B2GP-PLYP-D3(BJ)//ωB97X-D3(BJ) gives the gas-phase dissociative ionization e⁻ + W(CO)5(SMe2) → W(CO)4(SMe2)⁺ + CO + 2 e⁻ (remark: not checked against measurements) a thermochemical threshold at 0 K of 9.26 eV.